Computed values

* rhombohedral ordered ZnS<sub>0.6</sub>Te<sub>0.4</sub> (R3m, No. 160): DFT-r2SCAN energy of formation -0.75 eV per atom
* SrCdAsI (R-3m): DFT (LDA) (remark: doubtful: it includes the strain energy of another functional's geometry) energy of formation -1.15 eV per atom
* rhombohedral Ba<sub>2</sub>AgSi (R3m, No. 160): DFT-HSE06 energy of formation -0.34 eV per atom
* hexagonal WAlB<sub>4</sub> (P6/mmm, No. 191): rVV10 (remark: doubtful: it includes the strain energy of another functional's geometry) energy of formation -0.02 eV per atom
* tetragonal MgSrZn<sub>2</sub>O<sub>4</sub> (I-42m, No. 121): DFT-PBEsol energy of formation -2.04 eV per atom
* cubic HfRuCoAl (F-43m, No. 216): DFT-r2SCAN energy of formation -0.69 eV per atom
* Ti2CoPtNi2Zn2 (C222): optPBE-vdW energy of formation -0.49 eV per atom
* tetragonal MgPb<sub>2</sub>Zn<sub>2</sub>Se<sub>5</sub> (I-4m2, No. 119): DFT-r2SCAN energy of formation -0.75 eV per atom
* Pb5Sn3 (R3m): AM05 energy of formation 0.20 eV per atom
* Rb3Cr3SeS5 (Cm): DFT-HSE06 energy of formation -1.14 eV per atom
* trigonal boron monoselenide (P-3m1, No. 164): rev-vdW-DF2 energy of formation -0.16 eV per atom
* orthorhombic Al<sub>2</sub>NP (Pmc2<sub>1</sub>, No. 26): DFT-PBEsol energy of formation -0.87 eV per atom
* monoclinic BaSr<sub>3</sub>Mg<sub>2</sub>Sb<sub>4</sub> (Cm, No. 8): DFT (LDA) (remark: doubtful: it includes the strain energy of another functional's geometry) energy of formation -0.95 eV per atom
* AuCNS (R3m): rev-vdW-DF2 energy of formation 0.45 eV per atom
* InBSb2 (Pmm2): DFT-HSE06 energy of formation 0.97 eV per atom
* cubic ScZrRu<sub>2</sub> (Fm-3m, No. 225): SCAN (remark: doubtful: it includes the strain energy of another functional's geometry) energy of formation -0.74 eV per atom
* trigonal Hg<sub>3</sub>Al<sub>3</sub>S<sub>3</sub>I<sub>2</sub>Br (P31m, No. 157): optB88-vdW energy of formation -0.91 eV per atom
* Fe4AlGe3 (Im-3m): MACE-MPA-0 (machine-learned potential) energy of formation -0.08 eV per atom
* monoclinic Ag<sub>3</sub>Au<sub>2</sub>Sn (C2, No. 5): DFT-HSE06 energy of formation -0.06 eV per atom
* hexagonal BaNiAs (P-6m2, No. 187): r2SCAN-L energy of formation -0.81 eV per atom
* rhombohedral CdAl<sub>4</sub>Sb<sub>4</sub>Te (R3m, No. 160): DFT-HSE06 energy of formation -0.34 eV per atom
* orthorhombic LaWO<sub>4</sub> (Cmmm, No. 65): DFT-PBEsol energy of formation -2.54 eV per atom
* orthorhombic Zr<sub>3</sub>VN<sub>2</sub> (Amm2, No. 38): DFT-HSE06 (remark: doubtful: it includes the strain energy of another functional's geometry) energy of formation -1.17 eV per atom
* tetragonal Mg<sub>2</sub>PtRhCu<sub>4</sub> (I4/mmm, No. 139): DFT-HSE06 energy of formation -0.36 eV per atom
* trigonal LuHfSbO<sub>6</sub> (P312, No. 149): SevenNet-0 (machine-learned potential) energy of formation -2.79 eV per atom
* monoclinic Li<sub>4</sub>Sr<sub>3</sub>SnPbN<sub>6</sub> (Cm, No. 8): MACE-MPA-0 (machine-learned potential) energy of formation -0.36 eV per atom
* rhombohedral MgCdHg<sub>3</sub>Te<sub>5</sub> (R3m, No. 160): DFT-PBEsol energy of formation -0.32 eV per atom
* tetragonal indium tantalate (I4<sub>1</sub>md, No. 109): DFT-PBEsol energy of formation -2.35 eV per atom
* monoclinic ordered Al<sub>1.5</sub>In<sub>0.5</sub>S<sub>3</sub> (Cm, No. 8): WC (remark: doubtful: it includes the strain energy of another functional's geometry) energy of formation -0.92 eV per atom
* hexagonal Zr<sub>2</sub>SnN (P6<sub>3</sub>/mmc, No. 194): DFT-HSE06 energy of formation -1.20 eV per atom
* ZnAg$_{2}$GeS$_{2}$Se$_{2}$ (Fmm2, #42): DFT-r2SCAN energy of formation -0.41 eV per atom
* tetragonal Zr<sub>4</sub>LiZn<sub>3</sub> (P4/mmm, No. 123): PET-OMat-S (machine-learned potential) energy of formation -0.14 eV per atom